Compound; System; Method; Remark; Result
gaseous CoBr(CO)3; name: bromotricarbonylcobalt; r2SCAN-D4//ωB97X-D3(BJ); "not checked against measurements; a ground state's spin is unsure"; "vertical ionization energy 9.05 eV; adiabatic ionization energy 8.68 eV; adiabatic electron affinity 2.48 eV"
gaseous MnOBr; name: bromooxomanganese; r2SCAN-D4//ωB97X-D3(BJ); not checked against measurements; "vertical ionization energy 9.74 eV; adiabatic ionization energy (the cation is rearranged) 9.72 eV; vertical electron affinity 2.61 eV; adiabatic electron affinity 2.80 eV; anion vertical detachment energy 2.88 eV"
gaseous Rh(NMe2); name: (dimethylamido)rhodium; B2GP-PLYP-D3(BJ)//ωB97X-D3(BJ); not checked against measurements; "vertical ionization energy 6.82 eV; vertical electron affinity 0.51 eV; adiabatic electron affinity 0.58 eV; anion vertical detachment energy 0.71 eV"
gaseous TiCl(OEt); name: chloro(ethoxo)titanium; r2SCAN-D4//ωB97X-D3(BJ); not checked against measurements; "vertical ionization energy 7.27 eV; adiabatic ionization energy 6.95 eV; vertical electron affinity 0.65 eV; adiabatic electron affinity 0.70 eV; anion vertical detachment energy 0.74 eV"
gaseous RhCp(OH2); name: aqua(cyclopentadienyl)rhodium; ωB97M-V//ωB97X-D3(BJ); not checked against measurements; "vertical ionization energy 6.15 eV; adiabatic ionization energy 5.84 eV; vertical electron affinity 0.04 eV; adiabatic electron affinity (the anion is in loosely held pieces) 0.35 eV; anion vertical detachment energy (the anion is in loosely held pieces) 0.86 eV"
gaseous SbO; name: antimony monoxide; ωB97M-V//ωB97X-D3(BJ); not checked against measurements; "vertical ionization energy 8.18 eV; adiabatic ionization energy 8.13 eV; vertical electron affinity 1.43 eV; adiabatic electron affinity 1.52 eV; anion vertical detachment energy 1.58 eV"
gaseous BF3(PMe3); name: trifluoro(trimethylphosphine)boron; r2SCAN-D4//ωB97X-D3(BJ); not checked against measurements; "vertical ionization energy 9.74 eV; adiabatic ionization energy (the cation is in loosely held pieces) 8.14 eV"
gaseous Al(iBu)Cl2; name: dichloro(isobutyl)aluminium; ωB97M-V//ωB97X-D3(BJ); -; "vertical ionization energy 10.25 eV; adiabatic ionization energy 9.26 eV"